YRh2In [No. 123] by r2SCAN -> interband ε2 (3 eV) 9.2, interband ε2 (5 eV) 12
ScTaC2 [R-3m] by r2SCAN -> interband ε2 (0.5 eV) 22, interband ε2 (0.75 eV) 29, interband ε2 (1 eV) 26, interband ε2 (1.25 eV) 21, interband ε2 (1.5 eV) 18, interband ε2 (2 eV) 14